PET-OMat-S (machine-learned potential) run on Mo8C3P (space group #89) (remark: doubtful: the cell and its end members may not have kept one structure) finished: energy of mixing from Mo2P and Mo2C in the I4/mcm structure = 59.51 meV/atom